First-principles data

## Sn8(SCN)7(SeCN)F8 (Cm)
HSE06+D3 results
net magnetic moment: 0.00 μB per atom

## Rb2PdSe2 (Immm), (011) surface
r2SCAN+rVV10 results
surface energy: 0.37 J/m²

## Al4SbP3 (Amm2), (124) surface
r2SCAN+rVV10 results
surface energy: 0.93 J/m²

## U2Ir (C2/m)
r²SCAN results
density: 18.77 g/cm³
energy above competing phases: 108 meV/atom
cohesive energy: 6.39 eV/atom
states at Fermi level: 1.37 per eV per atom

## β-zinc diphosphide (P2<sub>1</sub>/c)
evGW0 results
computed band gap: 1.66 eV
measured: band gap 1.6 eV (black modification (type 2), single crystal, 2 K, from D exciton series, E perpendicular to c)

## Sr<sub>2</sub>Au<sub>3</sub>Cd<sub>5</sub> (Ibam)
r²SCAN results
volume: 25.2 Å³ per atom

## Zr<sub>2</sub>CdIn<sub>3</sub> (131) (Cmmm)
RPBE results
adsorption energy of N by RPBE: -1.49 eV

## lanthanum pentaphosphide (LaP<sub>5</sub>) (P2<sub>1</sub>/m)
r²SCAN results
formation energy: -0.69 eV per atom